{"formula": "interstitial H atom in the subsurface layers of the Co/Si-terminated CoSi(100) slab", "case": "1.3 H/nm², most stable site at a depth of 2.15–4.3 Å", "xc": "r²SCAN+rVV10 on rescaled rev-vdW-DF2 geometries", "remark": "the same calculation in rev-vdW-DF2 missed its lab check on pure metals; the slab may have a lower magnetic state", "energy difference ΔE with respect to H at the surface adsorption site [eV]": 1.12}
{"formula": "amorphous InGaZnO4 of low density (5.53 g/cm³)", "case": "O atom (bonded to 2 In and 2 Zn; 2.23 Å from the defect) at an O vacancy (charge +2; the missing O was bonded to 2 In and 2 Zn; nearest metals In at 2.0 Å, Zn at 2.5 Å, In at 2.6 Å, Zn at 3.1 Å and Zn at 3.3 Å)", "xc": "LAK on r²SCAN geometries", "remark": "such values missed their lab check; a learned potential made the glass; includes a lasting rearrangement of the glass", "oxygen-17 quadrupolar coupling C_Q [MHz]": -2.30}
{"formula": "F adatom on Cu(111)", "xc": "r²SCAN+rVV10", "d_min(adatom–Cu) at the saddle point of the lowest-energy hopping path [Å]": 1.98, "height h at the TS of the most favorable hop, above the top atom of the clean surface [Å]": 1.54, "Bader charge at the saddle point of the lowest-barrier hop [e]": -0.72, "abs(μ_spin) on the adatom (Hirshfeld, easiest-hop saddle) [Bohr magnetons]": 0.00}
{"formula": "a-Al2O3 with F coverage of 7.2 nm⁻²", "case": "Cl atom (bonded to Al of the surface) of reacted BCl3 (split into BCl2 (on O) and Cl (on Al)), adsorption density 0.90 nm⁻²", "xc": "r²SCAN on r²SCAN+rVV10 geometries", "remark": "one small patch, and a learned potential made the glass; the surface is metastable, as it has a lower form; other products may be lower", "initial-state Bader charge of Cl (no core hole) [e]": -0.79, "q_Bader(Cl) with the core hole (hole charge included) [e]": 0.05, "Bader electron gain ΔN of the adsorbate in response to core ionization (overestimates the transferred charge)": 0.14}
{"formula": "bare molybdenum(110)", "case": "reaction Mo(NtBu)2(NMe2)2 → Mo(NtBu)2(NMe2)* + NMe2* (Mo(NtBu)2(NMe2)2 = bis(tert-butylimido)bis(dimethylamido)molybdenum) at a full inhibitor layer of pyridine (bound by pyridine → C5H4N* + ½ H2; 4.6 per nm²), A = 1.54 nm², P = 10 Pa", "xc": "transition-state theory on r²SCAN+rVV10", "remark": "not checked against measurements; from a constrained structure, not a true saddle; the final products' energy is unknown; with estimated vibrations", "log10 of the site-normalized net reaction rate in s⁻¹ at 150 °C, with competing channels neglected": -51.5, "log10 of the site-normalized net reaction rate in s⁻¹ at 250 °C, with competing channels neglected": -43.1, "log10 of the site-normalized net reaction rate in s⁻¹ at 350 °C, with competing channels neglected": -37.3}
{"formula": "the aqueous cleavage of the In-O bond of InF2(H2O)-OIn(OH)2(H2O) (a cluster model of In2O3) by HF with H3O⁺", "case": "3 further explicit waters, etchant at 1 mol/L, its parts already together, an alternative to the lowest path found, a path on which the metal first binds the new group", "xc": "ωB97M-V/SMD//B3LYP-D4", "remark": "this method missed its lab check; the metal has fewer neighbors than in many solids, so may react far more easily than its film; the metal may hold too few waters; ωB97M-V's barriers on metals are below measured ones; forms with a further bridge, which can be much lower, were left out", "maximum Gibbs energy rise from the reactants or any minimum to a later transition state at 25 °C [kJ mol⁻¹]": 70.7}
{"formula": "CsCl-type SrCd", "xc": "r2SCAN", "unit-cell parameter a [Å]": 4.041, "expt.": "a = 4.011 Å (CsCl type)"}
{"formula": "CCHCHCHCC on the Al-terminated (110) surface of Al3Ti", "xc": "r²SCAN+rVV10//rev-vdW-DF2", "remark": "the same calculation in rev-vdW-DF2 missed its lab check", "ΔE_form (ref. CH4(g) and H2(g)) [eV]": 9.24}
{"formula": "MoOCl4 on clean Co(0001)", "case": "coverage 1.19 per nm², reacted: split into MoOCl2 (on Co) and 2 × Cl (on Co), 2 Mo-Cl bonds opened", "xc": "r²SCAN+rVV10", "remark": "this method missed its lab check; other products may be lower", "reactive adsorption energy from the gas (negative if exothermic) [eV]": -4.87}
{"formula": "a-InGaZnO (In:Ga:Zn = 2:1:3)", "case": "H that isn't a hydroxyl's at interstitial H (charge 0; with a neutral H atom or a hole on O)", "xc": "LAK on r²SCAN geometries", "remark": "a learned potential made the glass; such forms are almost never the stable ones; most sites ionize in HSE06", "¹H hyperfine Fermi contact term (4-site average) [MHz]": 607, "lowest ¹H A_iso among 4 sites [MHz]": 397, "A_iso(¹H) (maximum of 4 sites) [MHz]": 929, "1σ width of the distribution of ¹H isotropic hyperfine couplings over 4 sites [MHz]": 247}
{"formula": "gas-phase dissociative ionization e⁻ + SiMe3(OtBu) → SiMe3⁺ + OtBu + 2 e⁻", "xc": "r²SCAN-D4//ωB97X-D3(BJ)", "remark": "not checked against measurements", "thermochemical threshold Eth(0 K) [eV]": 11.02}
{"formula": "gaseous WF5I", "xc": "ωB97X-D3(BJ)", "molecular dipole moment [D]": 1.58}
{"formula": "fluorinated bixbyite Y2O3(111), with 3.1 F per nm²", "case": "reaction Y(acac)* + F* + Sn(acac)2(g) → Y(acac)2* + SnF(acac)(g) at a top Y atom (originally bonded to 3 O and 3 F), 1.94 nm² cell", "xc": "rev-vdW-DF2//r²SCAN+rVV10", "remark": "not checked against measurements; a state may be metastable", "reaction energy for uptake of the ligand [eV]": 0.05}
{"formula": "Al1 N1", "case": "manganese on the aluminum site, neutral defect with 4 unpaired electrons, concentration 1 × 10²⁰ cm⁻³", "xc": "HSE06 (partly with r²SCAN force constants) + T-matrix and Boltzmann transport", "remark": "the same calculation in r2SCAN missed its lab check; leaves out scattering by the defect's spin or reorientation", "average mass-only phonon-defect scattering rate at 2 THz [ns⁻¹]": 0.14, "average mass-only phonon-defect scattering rate at 3 THz [ns⁻¹]": 0.83, "average mass-only phonon-defect scattering rate at 4 THz [ns⁻¹]": 3.5, "average mass-only phonon-defect scattering rate at 6 THz [ns⁻¹]": 51, "average mass-only phonon-defect scattering rate at 8 THz [ns⁻¹]": 51, "average mass-only phonon-defect scattering rate at 12 THz [ns⁻¹]": 40}
{"formula": "gas-phase reaction ZrCl → Zr + Cl", "xc": "PBE0-D3(BJ)", "remark": "spin-orbit coupling is treated only roughly; a ground state's spin is unsure", "interatomic distance from zirconium to the chlorine atom of the leaving ligand in the reactant [Å]": 2.345, "total Mayer-Wiberg bond order to the leaving ligand": 1.06, "relaxed force constant of the breaking bond [N/m]": 207, "Bader fragment charge of the leaving ligand before dissociation [e]": -0.69, "electronic bond dissociation energy without fragment relaxation [kJ mol⁻¹]": 491}
{"formula": "V/N co-substituted tetragonal HfO2 of space group P42/nmc, with V on 12.5% of cation sites and N on 6.25% of anion sites", "case": "cell and ions relaxed to zero stress, single Hf28V4O60N4 SQS cell", "xc": "HSE06 on r²SCAN+rVV10 geometries", "remark": "not checked against measurements; the tetragonal cell is distorted, and is tetragonal only on average", "top of the occupied states relative to that of the polar Pca2_1 phase, anion-aligned [eV]": -0.04, "CBM relative to the polar Pca21 phase's CBM, anion-aligned [eV]": -0.05}